DFT results

Within DD-RSH-CAM, the Cl interstitial in cubic ordered InAs0.25P0.75 (P-43m, No. 215) (ordered alloy) is found to have a Cl–P nearest-neighbour bond length for charge +1 of 2.12 Å and a Cl–In nearest-neighbour bond length for charge -1 of 2.59 Å.